Computed values

r2SCAN gives a neutral Al monovacancy (V_Al) (next to 1 P and 3 Sb) in Al3 In1 P3 Sb1 (space group R3m) (supercell of 32 atoms) (remark: doubtful: the moment doesn't fit the electron count, so bands are partly filled on this k-mesh) a calculated maximum gap around the Fermi energy of 0.282 eV.